| Crystal | Space group | Case | Method | Remark | Result | measured |
|---|---|---|---|---|---|---|
| Rb3FeO3 | C2/m | substitutional nickel on the iron site (Ni_{Fe}), 1 out of 4 | DFT-HSE06 | - | cell length a 7.425 Å; unit-cell edge length b 11.57 Å; cell length c 6.816 Å; avg. dopant–NN distance (4 neighbors) 1.877 Å; change in average atomic volume -0.536 % | - |
| Bi2WO6 | P42/mnm | - | DFT-r2SCAN | - | cell length a 5.037 Å; cell length c 10.34 Å | - |
| lithium oxide | Fm-3m | substitutional cadmium on the lithium site (Cd_{Li}), 3.85% Cd-doped | DFT-PBEsol | doubtful: the cells may differ in a second way, such as a distortion that only some of them made, so their differences needn't come from the stated change | calculated largest eigenvalue gap in the neighborhood of the Fermi level 2.545 eV; calculated HOMO-LUMO gap 0.000 eV | undoped Li2O (Fm-3m): band gap 8.0 eV (single crystal) |
| Ba2CdAsBi | Cmc21 | - | HISS | - | calculated E_gap 0.60 eV | - |
| TaV3Pt8Ni4 | I222 | - | DFT-r2SCAN | - | cell volume per atom 13.8 A^3/atom | - |
| WCrCo2 | P4/mmm | neutral Cr vacancy, 32-atom cell, from the pure elements | DFT-PBEsol | - | formation enthalpy 2.33 eV | - |
| Sr3Ni4Sb4 | I-42m | substitutional lanthanum on the strontium site (La_{Sr}), 1 out of 9 | DFT-HSE06 | doubtful: it includes the strain energy of another functional's geometry | substitutional energy -0.49 eV | - |
| Mo4S5Se2Te | P3m1 | Cl substituting for S (site 3 of 5), 1 in 15 | r2SCAN+D3(BJ) | doubtful: the moment doesn't fit the electron count, so bands are partly filled on this k-mesh | calculated HOMO-LUMO gap 0.000 eV | - |
| Ge3Te4 | R-3m | sheet, 2 layers | BEEF-vdW | - | vacuum work function 5.10 eV | - |
| Hf2TiInC | P2/m | substitutional lead on the indium site (Pb_{In}), 1 out of 6 | DFT-PBEsol | doubtful: it relaxed to a cell whose proportions differ from the given one's by over 8% | density of states within about 0.4 eV of the Fermi energy 0.634 states/eV per atom | - |
| Sr2TeBr2 | P-3m1 | - | DFT-PBEsol | doubtful: it relaxed to a cell whose proportions differ from the given one's by over 8% | cell volume per atom 34.7 A^3/atom | - |
| Pb3SnSeTe3 | Pmm2 | neutral native tellurium interstitial (Te_{i}), calculated in a cell of 32 atoms | DFT-r2SCAN | - | maximum host-atom displacement 4.381 Å | - |
| (100) TiRh2Si surface | I4/mmm | d_slab = 7.8 Å | DFT-PBEsol | - | vacuum work function 4.34 eV | - |
| (100) YAu2Ga2 surface | P4/nmm | d_slab = 8.5 Å | r2SCAN+SOC | doubtful: the cells may differ in a second way, such as a distortion that only some of them made, so their differences needn't come from the stated change | density of states within about 0.2 eV of the Fermi energy 0.393 states/eV per atom | - |
| PtAuAg2 | R-3m | - | r2SCAN+rVV10 | doubtful: it includes the strain energy of another functional's geometry | formation energy per atom -0.06 eV/atom | - |
| H3CdSI3 | P1 | 2D sheet, layer count 2 | rVV10 | doubtful | CBM depth below vacuum 3.44 eV | - |
| stannite Cu2HgSiTe4 | - | substitutional rhenium on the mercury site (Re_{Hg}), 1 out of 5 | PBEsol0 | doubtful: the cell isn't fully relaxed | calculated largest eigenvalue gap in the neighborhood of the Fermi level 0.773 eV; calculated HOMO-LUMO gap 0.773 eV; net spin magnetisation per cell 1 μ_B; largest atomic spin magnetic moment 0.414 μ_B | - |
| TiNb7 | I4/mmm | - | PET-OMAD-S (machine-learned potential) | - | formation energy per atom 0.01 eV/atom | - |
| Pb4SnZnTe6 | P1 | neutral antisite lead on the tellurium sublattice (Pb_{Te}) (next to 6 Pb), 36-atom supercell, referenced to the pure elements | DFT-PBEsol | - | formation enthalpy 2.06 eV | - |
| RuRh2Ga3 | P4/mmm | neutral antisite ruthenium on the rhodium sublattice (Ru_{Rh}), calculated in a cell of 24 atoms | HSE12s | - | density of states within about 0.4 eV of the Fermi energy 0.210 states/eV per atom | - |
| Y3Ge4 | Cmcm | - | BLYP | doubtful: it includes the strain energy of another functional's geometry | formation energy per atom -0.68 eV/atom | - |
| (110) RuRh2Pd surface | P4/mmm | d_slab = 3.8 Å | DFT-HSE06 | - | density of states within about 0.2 eV of the Fermi energy 1.097 states/eV per atom | - |
| PbClBr | Pnma | substitutional bismuth on the lead site (Bi_{Pb}), 1 out of 8 | DFT-HSE06 | - | substitutional energy 2.01 eV | - |
| (100) Mg6CuZn surface | I4/mmm | d_slab = 4.4 Å | PET-MAD-S 1.6 (machine-learned potential) | - | surface energy σ 0.83 J m-2 | - |